First-principles data

wurtzite GaN, Ca–Be defect pair (CaGa–BeGa), overall spin moment 1 μB when the defect charge is +1, 0 μB when it is 0 / DD-r2SCAN (remark: from an extrapolated curve; such barriers missed their lab check, and real ones can be far lower) / Marcus capture barrier (electron capture at charge +1): 0.93 eV / classical capture barrier from the configuration-coordinate curves (hole capture at charge 0): 0.03 eV / Marcus capture barrier (hole capture at charge 0): 0.04 eV
m-HfO$_{2}$, W–Si defect pair (WHf–SiHf), net magnetization 2 μB (q = 0), 1 μB (q = -1), metastable geometry for q = -1 / DD-r2SCAN (remark: such barriers missed their lab check, and real ones can be far lower) / Marcus capture barrier (electron capture at charge 0): 0.00 eV
4H-SiC, vacancy–S defect pair (VC–SC), at the h site of C and the k site of C, spin moment 1 μB in charge state +3 and 0 μB in charge state +2 / HISS (remark: the pair isn't bound at some charges; such barriers missed their lab check, and real ones can be far lower) / Marcus capture barrier (electron capture at charge +3): 1.73 eV / classical capture barrier from the configuration-coordinate curves (hole capture at charge +2): 0.02 eV / Marcus capture barrier (hole capture at charge +2): 0.02 eV